According to r2SCAN+rVV10, CHF3 adsorbed on bare MgO(100) (coverage 0.71 per nm², intact) has a shortest F_ads–Mg_surf bond distance of 2.50 Å, a largest Δr(C–F) upon adsorption of 0.013 Å and a largest Δr(C–H) upon adsorption of -0.003 Å.